DFT results

Q: What does r²SCAN-D4//ωB97X-D3(BJ) give for gaseous TeEtF (name: ethylfluorotellurium) (remark: not checked against measurements)?
A: The vertical ionization energy is 8.23 eV, the adiabatic ionization energy is 8.18 eV, the vertical electron affinity is 0.36 eV, the adiabatic electron affinity is 1.10 eV and the anion vertical detachment energy is 1.93 eV.